[r2SCAN] IrFe8Nb3 [P3m1]: number of 4d electrons per niobium atom in filled states = 4.3, occupied Nb 4d band centre relative to EF = -2.60 eV, number of 3d electrons per iron atom in filled states = 6.7, occupied Fe 3d band centre relative to EF = -2.69 eV, number of 5d electrons per iridium atom in filled states = 8.0, occupied Ir 5d band centre relative to EF = -3.20 eV
[r2SCAN+U+rVV10] K2VCl4F2 [C2/m]: number of 2p electrons per fluorine atom in filled states = 5.5, occupied F 2p band center relative to the valence band maximum = -4.18 eV
[r2SCAN] Al3Ti2Zr [Cmmm]: number of 4d electrons per zirconium atom in filled states = 3.4, occupied Zr 4d band centre relative to EF = -1.77 eV, number of 3d electrons per titanium atom in filled states = 2.9, occupied Ti 3d band centre relative to EF = -1.49 eV, number of 3p electrons per aluminum atom in filled states = 2.3, occupied Al 3p band centre relative to EF = -2.88 eV
[r2SCAN] Pd8In2Ge [Immm]: number of 4d electrons per palladium atom in filled states = 9.3, occupied Pd 4d band centre relative to EF = -2.79 eV, number of 5s electrons per indium atom in filled states = 1.1, occupied In 5s band centre relative to EF = -6.27 eV, number of 5p electrons per indium atom in filled states = 2.0, occupied In 5p band centre relative to EF = -3.58 eV
[r2SCAN+rVV10] InHg2Br [Cmcm]: number of 5d electrons per mercury atom in filled states = 10, occupied Hg 5d band centre relative to EF = -7.08 eV, number of 5s electrons per indium atom in filled states = 1.9, occupied In 5s band centre relative to EF = -3.85 eV, number of 5p electrons per indium atom in filled states = 1.3, number of 4p electrons per bromine atom in filled states = 5.3
[r2SCAN] ReMg2KN4 [Pmn21]: number of 3p electrons per potassium atom in filled states = 6.0, occupied K 3p band center relative to the valence band maximum = -12.20 eV, number of 5d electrons per rhenium atom in filled states = 4.2, occupied Re 5d band center relative to the valence band maximum = -4.19 eV, number of 2p electrons per nitrogen atom in filled states = 4.4, occupied N 2p band center relative to the valence band maximum = -2.17 eV
[r2SCAN+rVV10] AuSb2H4F16 [P-1]: number of 1s electrons per hydrogen atom in filled states = 0.3, occupied H 1s band center relative to the valence band maximum = -7.75 eV, number of 2p electrons per fluorine atom in filled states = 5.6, occupied F 2p band center relative to the valence band maximum = -3.45 eV
[r2SCAN] Ga3AgLa2 [P3m1]: number of 5d electrons per lanthanum atom in filled states = 2.1, occupied La 5d band centre relative to EF = -2.31 eV, number of 4f electrons per lanthanum atom in filled states = 0.2, occupied La 4f band centre relative to EF = -1.63 eV, number of 4d electrons per silver atom in filled states = 9.7, occupied Ag 4d band centre relative to EF = -5.23 eV